Calculated properties

- PbSrTi₂O₆ (space group Fm3̄m, No. 225), [001] axis strained uniaxially by -2%: r²SCAN D_calc 6.733 g/cm3, average distance from each atom to its closest neighbor 2.111 Å, d_min(Sr–first shell) 2.757 Å, first-shell Sr bond distance (max.) 2.792 Å, average lateral strain 0.544 %
- HfSi₃C₂Ge₂ (space group P3m1, No. 156): rVV10 D_calc 5.766 g/cm3, average distance from each atom to its closest neighbor 2.132 Å, unit cell dimension a 3.242 Å, unit-cell edge length c 13.67 Å, mean distance between the Hf site and its first-shell neighbors 2.247 Å
- Zr₄CrC₂N₃ (space group I4/mmm, No. 139): r²SCAN D_calc 6.660 g/cm3, average distance from each atom to its closest neighbor 2.201 Å, unit cell dimension a 3.260 Å, unit-cell edge length c 22.66 Å, mean Cr-site bond distance (CN = 6) 2.269 Å
- ScYSi₂O₇ (space group C2, No. 5): GGA-PBEsol D_calc 3.772 g/cm3, average distance from each atom to its closest neighbor 1.729 Å, unit cell dimension a 6.688 Å, b-axis length 8.660 Å, unit-cell edge length c 4.688 Å, lattice angle β of the conventional cell 101.6 deg
- L12 Ni₃Ga: GGA-PBE D_calc 8.851 g/cm3, average distance from each atom to its closest neighbor 2.536 Å, unit cell dimension a 3.586 Å, mean Ga-site bond distance (CN = 12) 2.536 Å [measured: a = 3.582 Å (ordered Cu3Au type)]
- MgHgZnTe3 (space group P3m1): GGA-PBEsol D_calc 7.337 g/cm3, average distance from each atom to its closest neighbor 2.906 Å, unit cell dimension a 4.133 Å, unit-cell edge length c 10.30 Å, mean Te-site bond distance (CN = 6) 2.941 Å
- NbWCN (space group Pmn21): DFT-LDA D_calc 12.17 g/cm3, average distance from each atom to its closest neighbor 2.170 Å
- Sc2Sb2SeTe5 (space group R3m): PBE+D3(BJ) D_calc 6.054 g/cm3, average distance from each atom to its closest neighbor 2.891 Å, unit cell dimension a 4.109 Å, unit-cell edge length c 59.12 Å, mean Sc-site bond distance (CN = 6) 2.876 Å